Within r²SCAN, the (001) surface of AlAs (Pa-3) (13.9 Å film) is found to have an electron affinity of 4.11 eV. Experiment gives AlAs (zincblende, F-43m) an electron affinity of 3.5 eV (298 K). A freestanding sheet of rhombohedral WS2 (1L nanosheet) was studied in GGA-PBE, where its electron affinity equals 3.75 eV. Within GGA-PBE, a (110) slab of zinc-blende SnC (H-passivated thin film, t = 5.4 Å) is found to have an electron affinity of 2.36 eV. A (001) slab of marcasite FeTe2 (thickness t = 7.7 Å) was studied in r²SCAN (remark: doubtful), where its electron affinity equals 4.82 eV. Within GGA-PBE, a (11-20) slab of LiBC (P63/mmc, #194) (thickness t = 4.1 Å) is found to have an electron affinity of 3.52 eV. The (10-11) surface of C (R-3) (7.1 Å film, hydrogen-capped) was studied in GGA-PBE, where its electron affinity equals 0.38 eV. Within WC, a freestanding sheet of ZrSe3 is found to have an electron affinity of 5.04 eV. Within LAK, a (11-20) slab of PbSnSeTe (R3m, #160) (thickness t = 8.9 Å) is found to have an electron affinity of 3.61 eV. The (11-20) surface of PbCdTe2 (R-3m) (4.4 Å film) was studied in GGA-PBEsol, where its electron affinity equals 3.93 eV. A (11-20) slab of wurtzite MgSe (P63mc, #186) (thickness t = 8.4 Å) was studied in r²SCAN, where its electron affinity equals 3.06 eV. Within PBE+D3(BJ), a sheet of SnGeSe4 (P2/m) (1 layer) is found to have an electron affinity of 5.49 eV. Within HSE06@PBE, a freestanding sheet of 2H-WTe2 (P63/mmc, #194) (layer count 2) is found to have an electron affinity of 3.34 eV. Within GGA-PBE, a (11-20) slab of ordered CdS0.4Se0.2Te0.4 (R3m, #160) (thickness t = 4.3 Å) is found to have an electron affinity of 3.33 eV. A (100) film of Ga2Al2P3Cl3 (about 10 Å thick (on the ordered crystal's own axes), with As for the outermost P) was studied in GGA-PBE, where its electron affinity equals 3.99 eV. Within HSE, a (11-20) slab of Cd2AsCl (P3m1, #156) (thickness t = 6.6 Å) is found to have an electron affinity of 3.91 eV. Within LDA, a (11-20) slab of ordered CdSe0.5Te0.5 (P3m1, #156) (thickness t = 6.7 Å) is found to have an electron affinity of 3.98 eV. A (10-10) slab of BaSr2O3 (P-3m1, #164) (thickness t = 9.6 Å) was studied in GGA-PBEsol, where its electron affinity equals 2.10 eV. A (11-20) slab of Cd2PCl (P3m1, #156) (thickness t = 6.5 Å) was studied in GGA-PBEsol, where its electron affinity equals 4.27 eV. A (001) slab of B-Ta2O5 (thickness t = 13.4 Å) was studied in optB86b-vdW, where its electron affinity equals 5.71 eV. When Ta2O5 (phase not stated) is measured, the electron affinity is 3.3 eV. Within rSCAN, a freestanding sheet of GeC (P-6m2, #187) (1L nanosheet) is found to have an electron affinity of 2.76 eV. A (10-10) slab of LiSbTe2 (P-3m1, #164) (thickness t = 11.1 Å) was studied in r²SCAN, where its electron affinity equals 4.14 eV. Within HSE06@PBE, a freestanding sheet of GaSe (P-6m2, #187) (layer count 2) is found to have an electron affinity of 3.66 eV. Experimentally, GaSe (phase not stated) has an electron affinity of 3.35 eV. Within HSE03, a (100) slab of tetragonal SrTiO3 (thickness t = 5.6 Å) is found to have an electron affinity of 1.90 eV. When SrTiO3 (perovskite, Pm-3m) is measured, the electron affinity is 4.1 eV. A (010) slab of ordered NaBiS1.5Te0.5 (Cm, #8) (thickness t = 10.4 Å) was studied in RPBE, where its electron affinity equals 3.62 eV.